Computed values

Pd2PtF6 (#136) by r2SCAN → formation energy -1.2 eV/atom
CrMoAs2O6 (#163) by r²SCAN+rVV10 → magnetization M 0.0 μ_B/atom
MnV2O7 (P-1) by r²SCAN+U → magnetization M 0.0 μ_B/atom
GdAgTl6 (#225) by r2SCAN → formation energy -0.1 eV/atom